First-principles data

According to r²SCAN, BaLuAgS3 (Cmcm, #63) has a m_e* of 0.64 mₑ.
At the HSE06+D3 level, Al6Te2Se3S (P3m1, #156) (+2% (0001) biaxial strain, out-of-plane dimension fixed) shows a m_e* of 0.45 mₑ.
At the optB88-vdW level, C5BCl2MnO5 (Fdd2, #43) (at a pressure of 1 GPa) shows a m_e* of 1.93 mₑ.
According to HSE, chalcopyrite ZnSiP2 (I-42d, #122) ((001)-plane biaxial strain: +1.6%) has a m_e* of 0.35 mₑ. Measurements on unstrained ZnSiP2 (I-42d) find an electron mass of 0.11 m_e (300 K, Hall effect).
According to GGA-PBEsol, γ-TaNO (+1.6% (100) biaxial strain, out-of-plane dimension fixed) has a m_e* of 1.27 mₑ.
According to r²SCAN, Tl2CdSiS4 (I-42m, #121) has a m_e* of 0.39 mₑ.
According to r²SCAN, zircon-type BiVO4 (+2.4% (001) biaxial strain, out-of-plane dimension fixed) has a m_e* of 1.48 mₑ.
At the GGA-PBEsol level, SrLa2Te2F4 (I4/mmm, #139) shows a m_e* of 0.44 mₑ.
At the r²SCAN level, a 2D form of InGa2TeSe2 shows a m_e* of 0.18 mₑ.
According to GGA-PBEsol, Al5InP2As4 (P3m1) has a m_e* of 0.33 mₑ.
At the PBEsol+D3(BJ) level, C22H18O2 (P-1) (at 0.5 GPa) (remark: doubtful) shows a m_e* of 8.70 mₑ.
At the GGA-PBEsol level, UCaO4 (R-3m) (remark: doubtful: two programs disagree under PBEsol) shows a m_e* of 3.87 mₑ.
According to r2SCAN+D3(BJ), C6Cl6 (P21/c) has a m_e* of 0.87 mₑ.
At the HSE06+D3(BJ) level, C5H13N3O3 (P-1) (+2% biaxial strain in the (001) plane) (remark: doubtful) shows a m_e* of 5.89 mₑ.
According to LAK, MoW3Te8 (Imm2, #44) ((010)-plane biaxial strain: +2%) has a m_e* of 0.55 mₑ.
At the LDA level, GeSe2 (I-42d) (at 2 GPa) (remark: doubtful: it relaxed to a cell whose proportions differ from the given one's by over 8%) shows a m_e* of 0.35 mₑ.
According to GGA-PBEsol, GaB4As3PSb (P1, #1) ((100)-plane biaxial strain: -1%) has a m_e* of 0.30 mₑ.
At the mBJ level, Pb2HfTiO6 (P4/mmm, #123) (remark: doubtful) shows a m_e* of 0.99 mₑ.
According to rev-vdW-DF2, Bi2Se3 (P-3m1) has a m_e* of 0.12 mₑ. Measurements on Bi2Se3 (R-3m) find an electron mass of 0.16 m_e (density-of-states, from transport, extrapolated to band edge).
At the mBJ level, SrTaSbO6 (P312) shows a m_e* of 0.86 mₑ.
At the r2SCAN-L level, BaNiF6 (R-3m, #166) ((0001)-plane biaxial strain: +4.5%) (remark: doubtful) shows a m_e* of 2.43 mₑ.
According to r2SCAN+D3(BJ)-ATM, C16H6F4N2O2 (P2_1/c, #14) (at a pressure of 2 GPa) has a m_e* of 3.91 mₑ.
According to GGA-PBEsol, SnGeSc4S8 (R3m, #160) (keeping the SnGeSc4Se8 lattice) has a m_e* of 1.05 mₑ.
At the r²SCAN level, AgAuAl2S4 (P222_1, #17) (keeping the AgAuGa2S4 lattice) shows a m_e* of 0.22 mₑ.
According to r2SCAN+D3(BJ), C22H12Se2 (P1) (remark: doubtful: the cell isn't fully relaxed) has a m_e* of 2.34 mₑ.
According to SCAN, ScAl3B2N6 (P3m1, #156) (at a pressure of 10 GPa) has a m_e* of 0.98 mₑ.
According to rSCAN, Ti4IrRh3As4 (P-43m, #215) (keeping the Hf4IrRh3As4 lattice) has a m_e* of 0.68 mₑ.
At the TASK level, CdSiP2 chalcopyrite ((001)-plane biaxial strain: +1.5%) shows a m_e* of 0.36 mₑ.
At the rVV10 level, C6H16Al2Cl4N2 (P-1, #2) shows a m_e* of 1.08 mₑ.
At the r2SCAN+rVV10 level, CAuClSe (Cmcm) (-1% biaxial strain in the (010) plane) shows a m_e* of 0.82 mₑ.
According to rMS-RPBEl, Mg2CdI6 (C2/m) (at 2 GPa) has a m_e* of 0.71 mₑ.
According to r²SCAN, Os2Al3Ga (C2, #5) has a m_e* of 0.55 mₑ.